| crystal | space group | functional | mean distance from Tl to its 6 nearest neighbours [Å] | mean distance from K to its 6 nearest neighbours [Å] |
|---|---|---|---|---|
| KTl2Li3I3Br3 | Cm | PBEsol | 3.332 | 3.327 |